Calculated properties

Formula	Space group	Case	Functional	Remark	Result
CaRuO4	I41/a	-	r²SCAN	not the ground state	E_f -1.83 eV/atom
ordered Hf0.25Ti0.75O2	Immm	uniaxial [100] strain of +1.6%	BLYP	-	electron band mass 1.06 m_0
BaSbAs	P21/m	-	PET-MAD-S 1.6 (machine-learned potential)	-	atomic volume 32.7 Å3/atom
Pb2SnZnS4	Pm	at 4 GPa	HSE	-	cell parameter a 6.922 Å; cell length b 3.687 Å; unit-cell edge length c 8.203 Å; crystal density 6.051 g/cc; mean nearest-neighbour distance 2.476 Å; shortest Pb nearest-neighbour distance 2.656 Å